We ran r²SCAN on Pd₆MgY (space group No. 123) (in the unit cell of CaMgPd₆) and found that its ⟨dNN⟩ is 2.789 angstrom and its average Y-site bond length (12 nearest neighbors) is 2.880 angstrom.
When SnBaF₆ (space group No. 166) (under uniaxial strain of +2% in the [11-20] direction, other dimensions fixed) is calculated with r²SCAN, the ⟨dNN⟩ is 2.075 angstrom, the shortest Sn–X distance (X in the first shell) is 1.974 angstrom and the longest Sn–neighbour distance in the first coordination sphere is 1.975 angstrom.
When CoSi₂ (space group No. 140) (in the unit cell of CoGe₂) is calculated with r²SCAN, the ⟨dNN⟩ is 2.490 angstrom and the average Si-site bond length (5 nearest neighbors) is 2.505 angstrom.
When AuSr₂ (space group No. 64) (in the unit cell of Ba₂Au) is calculated with r²SCAN, the ⟨dNN⟩ is 3.173 angstrom and the average Sr-site bond length (3 nearest neighbors) is 3.193 angstrom.
When Al₃Nb₅ (space group No. 65) (in the unit cell of Nb₅In₃) is calculated with r²SCAN, the ⟨dNN⟩ is 2.928 angstrom and the average Al-site bond length (12 nearest neighbors) is 3.019 angstrom.
When CaVO3 (space group R3c) (on the lattice of CaNbO3) is calculated with r²SCAN, the ⟨dNN⟩ is 1.935 angstrom and the average V-site bond length (6 nearest neighbors) is 2.042 angstrom.
When GaSc₃N₄ (space group No. 59) (in the unit cell of Sc₃InN₄) is calculated with PBEsol, the ⟨dNN⟩ is 2.228 angstrom and the average Ga-site bond length (6 nearest neighbors) is 2.216 angstrom.
When Al₂InScN₄ (space group No. 160) ((0001)-plane biaxial strain: +1.5%, cell clamped out of plane) is calculated with r²SCAN, the ⟨dNN⟩ is 2.160 angstrom, the shortest Sc–X distance (X in the first shell) is 2.213 angstrom and the longest Sc–neighbour distance in the first coordination sphere is 2.228 angstrom.